DFT results

Task: estimate the DFT-r2SCAN result for Zn substituting for Ga at an undissociated screw dislocation in cubic gallium(III) arsenide (GaAs) (F4̄3m) (Burgers vector 1/2⟨110⟩, line along ⟨110⟩, core structure: glide set, reconstructed with a double period, one defect per 16.0 Å of line).
Answer: distance between Zn and its closest neighboring atom at the core, charge -1 2.45 Å, Löwdin charge on Zn at the dislocation core in charge state -1 1.24 e, core-centre distance of the minimum-energy site, charge -1 2.8 Å and excess Voronoi volume, in the undecorated dislocation core, of the lowest-energy site for defect charge -1 5.7 %